crystal, symmetry, system, theory, lowest optical phonon at the zone centre (negative if imaginary) [cm⁻¹]
Cr3WSb8, P422, -3.6% biaxial strain in the (110) plane, r2SCAN, 41.15